compound; symmetry; case; theory; remark; result
amorphous 1:4:1 indium-gallium-zinc oxide; -; "O atom (bonded to 1 In and 3 Ga; 2.82 Å from the defect) at interstitial H (charge -1; as H on metal; nearest metals Ga at 1.6 Å, Ga at 2.2 Å, Ga at 3.2 Å, Ga at 3.3 Å and In at 3.4 Å)"; r2SCAN; "such values missed their lab check; a learned potential made the glass; usually not the lowest form at this charge; includes a lasting rearrangement of the glass"; "quadrupole coupling C_Q of ¹⁷O 3.79 MHz; field-gradient asymmetry η 0.77"
bixbyite indium(III) oxide; -; vanadium replacing indium, In site with C2 symmetry, charge state +2, free-carrier scattering neglected, defect concentration 1 × 10²⁰ cm⁻³; PBEsol (partly with r2SCAN force constants) + T-matrix and Boltzmann transport; "the same calculation in r2SCAN missed its lab check on dopants that give free carriers; the defect's scattering is probably a little low"; lattice thermal conductivity at 300 K (with only the defect's force-constant change) 10.6 W/(m K)
Rh2Sb; Pnma, no. 62; r²SCAN geometry, b < a < c setting; PBEsol + Boltzmann transport with a constant mean free path; the same calculation in r2SCAN missed its lab check; "ordinary weak-field Hall coefficient at 295 K (negative if electron-like) (field along a) -0.249 ×10⁻¹⁰ m³/C; ordinary weak-field Hall coefficient at 295 K (negative if electron-like) (field along b) 10.3 ×10⁻¹⁰ m³/C; ordinary weak-field Hall coefficient at 295 K (negative if electron-like) (field along c) 3.29 ×10⁻¹⁰ m³/C; ordinary weak-field Hall coefficient at 295 K (negative if electron-like) (averaged over directions) 4.46 ×10⁻¹⁰ m³/C"
GaMe3 adsorbed on hydroxylated hexagonal La2O3(0001), with 10.0 OH per nm²; -; intact molecule, surface coverage 0.83 nm^-2; r2SCAN+rVV10; "not checked against measurements; one of several forms of this termination; the surface is metastable, as it has a lower form; a bond of the surface opens"; adsorption energy (negative if bound) -1.66 eV
bare Ru(0001) surface; -; "C atom (in C9H9O3Ru; bonded to 3 C and Ru) of the adsorbed product of the step Ru(dmbd)(CO)3 → C9H9O3Ru* + H* (Ru(dmbd)(CO)3 dissociates at a C-H bond of one of the diene's methyls; dmbd = 2,3-dimethylbutadiene), θ = 0.99 nm⁻²"; r2SCAN ΔSCF on r2SCAN+rVV10 geometries; "not checked against measurements; the product may have lower forms"; "core-level C 1s binding-energy shift (relative to C bonded to 3 C and Ru in gaseous Ru(dmbd)(CO)3, after adding the adsorbate-free surface's work function) -0.58 eV; initial-state part of the C 1s shift (relative to C bonded to 3 C and Ru in gaseous Ru(dmbd)(CO)3, after adding the adsorbate-free surface's work function) 1.73 eV; final-state (screening) part of the C 1s shift (relative to C bonded to 3 C and Ru in gaseous Ru(dmbd)(CO)3, after adding the adsorbate-free surface's work function) -2.31 eV"
fluorinated m-ZrO2(-111) with 18.0 F/nm²; -; reaction Zr* + 4 F* + 2 CH3OH(g) → Zr vacancy + ZrF2(OCH3)2(g) + 2 HF(g) at a top Zr atom (originally bonded to already come out onto the surface, 6.4 Å from its site, and has 6 F), rebuilt surface structure, A_cell = 1.33 nm²; r2SCAN+rVV10; "this method missed its lab check on which materials etch; the surface has many rebuilt forms, and lower ones may exist; the surface is metastable, as it has a lower form"; overall reaction energy per atom removed 3.36 eV
amorphous 2:1:1 indium-gallium-zinc oxide; -; "In atom (bonded to 6 O; 3.87 Å from the defect) at an O vacancy holding one H (charge -1; as H on metal; the missing O was bonded to 1 In, 1 Ga and 1 Zn; nearest metals Zn at 1.9 Å, In at 2.2 Å, Ga at 2.4 Å, Ga at 3.0 Å and Ga at 3.4 Å)"; HSE06 on r2SCAN geometries; "such values missed their lab check, which had only other elements; a learned potential made the glass; metals trap two of the electrons, and in HSE06 such forms are almost never as stable as charge +1; includes a lasting rearrangement of the glass"; quadrupole coupling C_Q of ¹¹⁵In 114 MHz
β-Si3N4(0001) surface with 6.0 NH2 and 6.0 NH groups per nm²; -; "surface N atom (bonded to 2 H and Si, and to In of the adsorbate; donating an H bond to N; level with the adsorbate-free surface's top heavy atom; one of 2 alike) beside the adsorbed product of the step N-InMe2* + NH3 → N-InMe(NH2)* + CH4 (earlier: InMe3 binds at N-H and loses Me as CH4), θ = 0.67 nm⁻²"; r2SCAN+rVV10; the product may have lower forms; "bond length N-H 1.02 Å; bond length N-Si 1.77 Å; bond length N-In (to the adsorbate) 2.42 Å; hydrogen-bond length from H to its acceptor (donated to N) 2.15 Å"